Computed values

SrRuO<sub>3</sub>/t-BaTiO<sub>3</sub> (P4mm)/SrRuO<sub>3</sub> (001) junction with SrO-terminated electrodes at zero bias (short circuit), 17 cation planes thick, ending in TiO2, cubic perovskite SrRuO3 strained to fit the film, abrupt single-domain model, with Hf in place of all the outermost cations at its top interface, polarized toward the top interface / r2SCAN+rVV10 (remark: the same calculation in HSE06 missed its lab check) / Φ<sub>n</sub> (P pointing away from the interface) 1.13 eV / electron barrier Φ<sub>e</sub> at the interface with positive bound polarization charge 0.42 eV / Schottky barrier for holes Φ<sub>Bp</sub> (P away from the contact) 1.08 eV / hole Schottky barrier height with polarization pointing toward the interface 1.78 eV
a shorted capacitor of polar (Pca21) Hf0.5Zr0.5O2 (111) between Ru(0001) electrodes, 6 cation planes thick, ordered alloy, hcp Ru strained to fit the film, abrupt single-domain model, polarization counted from cubic fluorite, with 1/2 O added and 1/2 H added for each outermost cation at its top interface, polarized toward the top interface / LDA on r2SCAN+rVV10 geometries (remark: the same calculation in HSE06 missed its lab check; the film became distorted at an interface) / Φ<sub>n</sub> (P pointing away from the interface) 1.66 eV / electron barrier Φ<sub>e</sub> at the interface with positive bound polarization charge 2.22 eV / Schottky barrier for holes Φ<sub>Bp</sub> (P away from the contact) 2.37 eV / hole Schottky barrier height with polarization pointing toward the interface 1.81 eV
wurtzite Al<sub>0.67</sub>Sc<sub>0.33</sub>N(0001) thin-film capacitor with its top and bottom Pt(111) electrodes shorted together, 8 cation planes thick, ordered alloy with zigzag chains of the rarer cation, fcc Pt strained to fit the film, abrupt single-domain model, with 1/3 N added for each outermost cation at its top interface, polarized away from the top interface / HSE06 band edges on the r2SCAN+rVV10 line-up (remark: this method missed its lab check) / Φ<sub>n</sub> (P pointing away from the interface) 2.61 eV / electron barrier Φ<sub>e</sub> at the interface with positive bound polarization charge 2.47 eV / Schottky barrier for holes Φ<sub>Bp</sub> (P away from the contact) 1.59 eV / hole Schottky barrier height with polarization pointing toward the interface 1.73 eV
short-circuited W(110)/Hf<sub>0.5</sub>Zr<sub>0.5</sub>O<sub>2</sub>(001)/W(110) capacitor with a polar Pca2_1 film, bcc W strained to fit an ordered-alloy film of 8 cation layers, sharp interfaces, single domain, P defined relative to cubic fluorite, top-electrode interface with 100% Al substitution in the outermost cation layer and 1/2 O removed per substituent, poled toward the top electrode / PBEsol with a finer k-mesh on r2SCAN+rVV10 geometries (remark: the same calculation in HSE06 missed its lab check) / Φ<sub>n</sub> (P pointing away from the interface) 1.38 eV / electron barrier Φ<sub>e</sub> at the interface with positive bound polarization charge 1.27 eV / Schottky barrier for holes Φ<sub>Bp</sub> (P away from the contact) 2.67 eV / hole Schottky barrier height with polarization pointing toward the interface 2.77 eV
a shorted capacitor of wurtzite Al0.67Sc0.33N (0001) between Ti-ended TiN(111) electrodes, 8 cation planes thick, ordered alloy with zigzag chains of the rarer cation, rock-salt TiN strained to fit the film, abrupt single-domain model, with 2/3 N added for each outermost cation at its top interface, polarized toward the top interface / RPBE on r2SCAN+rVV10 geometries (remark: the same calculation in HSE06 missed its lab check; the electrode is strained by up to 5.6%) / Φ<sub>n</sub> (P pointing away from the interface) 0.53 eV / electron barrier Φ<sub>e</sub> at the interface with positive bound polarization charge 1.57 eV / Schottky barrier for holes Φ<sub>Bp</sub> (P away from the contact) 2.46 eV / hole Schottky barrier height with polarization pointing toward the interface 1.42 eV
short-circuited Mo(110)/Hf<sub>0.5</sub>Zr<sub>0.5</sub>O<sub>2</sub>(001)/Mo(110) capacitor with a polar Pca2_1 film, 8 cation planes thick, ordered alloy, bcc Mo strained to fit the film, abrupt single-domain model, polarization counted from cubic fluorite, with 1/2 O removed and 1/2 F added for each outermost cation at its top interface, polarized away from the top interface / TASK on r2SCAN+rVV10 geometries (remark: the same calculation in HSE06 missed its lab check) / Φ<sub>n</sub> (P pointing away from the interface) 1.85 eV / electron barrier Φ<sub>e</sub> at the interface with positive bound polarization charge 1.75 eV / Schottky barrier for holes Φ<sub>Bp</sub> (P away from the contact) 3.49 eV / hole Schottky barrier height with polarization pointing toward the interface 3.59 eV
short-circuited RuO<sub>2</sub>(100)/ZrO<sub>2</sub>(001)/RuO<sub>2</sub>(100) capacitor with a polar Pca2_1 film and O-terminated electrodes, 8 cation planes thick, rutile RuO2 strained to fit the film, abrupt single-domain model, polarization counted from cubic fluorite, polarity named as it started / PBEsol with a finer k-mesh on r2SCAN+rVV10 geometries (remark: the same calculation in HSE06 missed its lab check; the film's middle turned into the tetragonal phase; an electrode reconstructed; sensitive to spin) / Φ<sub>n</sub> (P pointing away from the interface) 2.32 eV / electron barrier Φ<sub>e</sub> at the interface with positive bound polarization charge 2.39 eV / Schottky barrier for holes Φ<sub>Bp</sub> (P away from the contact) 1.74 eV / hole Schottky barrier height with polarization pointing toward the interface 1.67 eV
a shorted capacitor of tetragonal (P4mm) PbTiO3 (001) between Pt(001) electrodes, 17 cation planes thick, ending in TiO2, fcc Pt strained to fit the film, abrupt single-domain model, with Hf in place of all the outermost cations at its top interface, polarized away from the top interface / LDA on r2SCAN+rVV10 geometries (remark: the same calculation in HSE06 missed its lab check; a band edge may be pinned at the Fermi level) / Φ<sub>n</sub> (P pointing away from the interface) 0.38 eV / electron barrier Φ<sub>e</sub> at the interface with positive bound polarization charge 0.29 eV / Schottky barrier for holes Φ<sub>Bp</sub> (P away from the contact) 1.26 eV / hole Schottky barrier height with polarization pointing toward the interface 1.35 eV
a shorted capacitor of tetragonal (P4mm) BaTiO3 (001) between Ir(001) electrodes, 17 cation planes thick, ending in TiO2, fcc Ir strained to fit the film, abrupt single-domain model / r2SCAN+rVV10 (remark: the same calculation in HSE06 missed its lab check; carriers spilled into the film in r2SCAN+rVV10, so barriers and fields reflect a pinned band edge, not the interface) / Φ<sub>n</sub> (P pointing away from the interface) 0.36 eV / electron barrier Φ<sub>e</sub> at the interface with positive bound polarization charge -0.34 eV / Schottky barrier for holes Φ<sub>Bp</sub> (P away from the contact) 1.84 eV / hole Schottky barrier height with polarization pointing toward the interface 2.55 eV
wurtzite Al<sub>0.67</sub>Sc<sub>0.33</sub>N(0001) thin-film capacitor with its top and bottom Al(111) electrodes shorted together, 8 cation planes thick, ordered alloy with zigzag chains of the rarer cation, fcc Al strained to fit the film, abrupt single-domain model, with 1/3 F added for each outermost cation at its top interface, polarized toward the top interface / HSE06 band edges on the r2SCAN+rVV10 line-up (remark: this method missed its lab check; an electrode reconstructed) / Φ<sub>n</sub> (P pointing away from the interface) 1.11 eV / electron barrier Φ<sub>e</sub> at the interface with positive bound polarization charge 1.04 eV / Schottky barrier for holes Φ<sub>Bp</sub> (P away from the contact) 3.01 eV / hole Schottky barrier height with polarization pointing toward the interface 3.08 eV